Calculated properties

compound  symmetry  functional  remark  ΔE_f [eV atom⁻¹]
orthorhombic CdAl2Ir21  #71  hybrid DFT (HSE06)  doubtful: it includes the strain energy of another functional's geometry  -0.16